First-principles data

| Compound | System | Method | Wiberg bond order between antimony and the coordinated carboxyl oxygen | Lowest Sb–OH Wiberg bond index | Highest WBI among the Sb–OH bonds |
|---|---|---|---|---|---|
| monoanion [Sb(C2O4)(OH)4]⁻ in water solution | octahedral, singlet, ligand bound by 2 carboxyl O; ligand, in any protonation state: oxalate | ωB97M-V/SMD//B3LYP-D4 with no outer waters | 0.40 | 0.62 | 0.63 |